1. Ba₂AgAu (P2₁/m): r²SCAN elastic tensor component C11 41.5 GPa, elastic tensor component C12 22.4 GPa, elastic tensor component C13 17.4 GPa, elastic tensor component C22 45.2 GPa, elastic tensor component C23 24.9 GPa, elastic tensor component C33 42.0 GPa
2. LaCo4B4 (P42/n): r²SCAN elastic tensor component C11 340 GPa, elastic tensor component C12 149 GPa, elastic tensor component C13 128 GPa, elastic tensor component C33 482 GPa, elastic tensor component C44 112 GPa, elastic tensor component C66 130 GPa
3. Hf₆RhSn₂ (P6̄2m): r²SCAN elastic tensor component C11 211 GPa, elastic tensor component C12 92.5 GPa, elastic tensor component C13 96.7 GPa, elastic tensor component C33 182 GPa, elastic tensor component C44 89.8 GPa
4. YCrF₆ (C2/m): r2SCAN+U+rVV10 (remark: elastically unstable) elastic tensor component C44 13.8 GPa, elastic tensor component C55 108 GPa, elastic tensor component C66 8.0 GPa, elastic tensor component C15 -19.3 GPa, elastic tensor component C25 33.5 GPa, elastic tensor component C35 4.1 GPa
5. Sc₄TeS₂ (Cmcm): r²SCAN elastic tensor component C11 150 GPa, elastic tensor component C12 63.3 GPa, elastic tensor component C13 60.8 GPa, elastic tensor component C22 118 GPa, elastic tensor component C23 76.3 GPa, elastic tensor component C33 129 GPa
6. CaY₂Si₂S₈ (Cc): r²SCAN elastic tensor component C46 3.1 GPa
7. Sc₆AsN₂S₃ (C2/m): r²SCAN elastic tensor component C11 211 GPa, elastic tensor component C12 48.8 GPa, elastic tensor component C13 71.0 GPa, elastic tensor component C22 238 GPa, elastic tensor component C23 78.4 GPa, elastic tensor component C33 212 GPa
8. VPd₆Sn (P4/mmm): r²SCAN elastic tensor component C11 245 GPa, elastic tensor component C12 138 GPa, elastic tensor component C13 140 GPa, elastic tensor component C33 240 GPa, elastic tensor component C44 84.5 GPa, elastic tensor component C66 86.3 GPa
9. CaLaYAg (P4mm): r²SCAN elastic tensor component C11 59.9 GPa, elastic tensor component C12 16.2 GPa, elastic tensor component C13 23.7 GPa, elastic tensor component C33 44.9 GPa, elastic tensor component C44 22.0 GPa, elastic tensor component C66 15.6 GPa
10. BaBe13 (Fm-3c): r²SCAN elastic tensor component C11 216 GPa, elastic tensor component C12 25.6 GPa, elastic tensor component C44 102 GPa
11. Mg₈Rh₂In (C2/m): r²SCAN elastic tensor component C11 109 GPa, elastic tensor component C12 33.3 GPa, elastic tensor component C13 32.2 GPa, elastic tensor component C22 75.6 GPa, elastic tensor component C23 13.2 GPa, elastic tensor component C33 81.9 GPa
12. La₃In₃Al₂ (Cmcm): r²SCAN elastic tensor component C11 98.3 GPa, elastic tensor component C12 47.5 GPa, elastic tensor component C13 39.3 GPa, elastic tensor component C22 100 GPa, elastic tensor component C23 23.4 GPa, elastic tensor component C33 113 GPa
13. YZr₂In (Cmcm): r²SCAN elastic tensor component C44 41.7 GPa, elastic tensor component C55 63.7 GPa, elastic tensor component C66 33.0 GPa
14. C₁₀H₈F₃LiN₄O (P1̄): r2SCAN+rVV10 elastic tensor component C24 -1.4 GPa, elastic tensor component C25 -2.9 GPa, elastic tensor component C26 -0.4 GPa, elastic tensor component C34 0.6 GPa, elastic tensor component C35 0.9 GPa, elastic tensor component C36 1.4 GPa
15. Mn₂GaAl (Pmmm): r²SCAN elastic tensor component C11 212 GPa, elastic tensor component C12 73.5 GPa, elastic tensor component C13 34.0 GPa, elastic tensor component C22 132 GPa, elastic tensor component C23 73.8 GPa, elastic tensor component C33 213 GPa
16. Sc₃Ir (Pnma): r²SCAN elastic tensor component C44 34.0 GPa, elastic tensor component C55 35.1 GPa, elastic tensor component C66 44.6 GPa